Computed values

2H-tantalum disulfide, +3% uniaxial deformation along [112̄0] by LDA (VWN) => N(E) within ~0.2 eV of EF 0.808 states/eV per atom
orthorhombic GaAgRhCa₂ (Imm2, orthorhombic) by r²SCAN => N(E) within ~0.2 eV of EF 0.449 states/eV per atom